First-principles data

| compound | space group | case | theory | result |
|---|---|---|---|---|
| AlB₅N₄P₂ | P6̄m2, no. 187 | - | GFN1-xTB (tight binding) | lowest optical phonon at the zone centre (negative if imaginary) -495.6 cm⁻¹ |
| C₂₈H₁₈N₂O₂ | P2₁/c, no. 14 | - | rVV10 | lowest optical phonon at the zone centre (negative if imaginary) 22.17 cm⁻¹ |
| TaAg₃Al₂ | P6₃/mmc, no. 194 | - | PET-OMAD-S (machine-learned potential) | lowest optical phonon at the zone centre (negative if imaginary) 36.47 cm⁻¹ |
| PbCd₂SSe₂ | P3m1, no. 156 | - | PET-OMat-S (machine-learned potential) | lowest optical phonon at the zone centre (negative if imaginary) -36.43 cm⁻¹ |
| Li₂SrSe₂ | P3̄m1, no. 164 | - | GGA-PBEsol | lowest optical phonon at the zone centre (negative if imaginary) 101.5 cm⁻¹; mean electronic relative permittivity 4.938; long-wavelength refractive index (mean over directions) 2.222; birefringence (extraordinary less ordinary index) -0.005 |
| Fe2Pd8Ir | C2/m | - | MACE-MPA-0 (machine-learned potential) | lowest optical phonon at the zone centre (negative if imaginary) 92.39 cm⁻¹ |
| Sc₄SnSe₃ | Cmmm, no. 65 | - | HISS | lowest optical phonon at the zone centre (negative if imaginary) 81.57 cm⁻¹ |
| BeCdSnO₄ | I4̄, no. 82 | - | GGA-PBEsol | lowest optical phonon at the zone centre (negative if imaginary) 103.1 cm⁻¹; mean electronic relative permittivity 4.180; long-wavelength refractive index (mean over directions) 2.045 |
| Ca₂Au₂Cu₃ | C2/m, no. 12 | - | PET-MAD-S 1.6 (machine-learned potential) | lowest optical phonon at the zone centre (negative if imaginary) 56.91 cm⁻¹ |
| XeF2 | I4/mmm | at 8 GPa | rVV10 | lowest optical phonon at the zone centre (negative if imaginary) 193.4 cm⁻¹ |
| ordered Cd₀.₂₅Zn₀.₇₅Pt | I4/mmm, no. 139 | - | MACE-MPA-0 (machine-learned potential) | lowest optical phonon at the zone centre (negative if imaginary) 61.90 cm⁻¹ |
| thortveitite-type manganese pyrovanadate | - | -1.6% biaxial strain in the (001) plane | GAM | lowest optical phonon at the zone centre (negative if imaginary) 59.19 cm⁻¹ |
| K₃Na₆SbAs₂O₁₂ | I222, no. 23 | - | SevenNet-0 (machine-learned potential) | lowest optical phonon at the zone centre (negative if imaginary) 22.63 cm⁻¹ |
| VPt₂SSe₅ | P3m1, no. 156 | - | r²SCAN+rVV10 | lowest optical phonon at the zone centre (negative if imaginary) 18.05 cm⁻¹ |
| Sr₂YInTe₄ | P2/m, no. 10 | - | PET-OMat-S (machine-learned potential) | lowest optical phonon at the zone centre (negative if imaginary) 40.67 cm⁻¹ |
| CdNi₅ | Cmmm, no. 65 | - | GGA-PBEsol | lowest optical phonon at the zone centre (negative if imaginary) 128.4 cm⁻¹ |